DFT results

* Ti2NS2I (space group P21/m): optB86b-vdW formation energy -1.26 eV per atom